First-principles data

Calculations on Zn2PtSi [No. 194] with PET-OMat-S (machine-learned potential) yield a G_VRH of 36.32 GPa, a Hill Young's modulus EH of 99.53 GPa, an elastic tensor component C11 of 212.3 GPa, an elastic tensor component C12 of 154.7 GPa, an elastic tensor component C13 of 55.65 GPa and an elastic tensor component C33 of 211.7 GPa.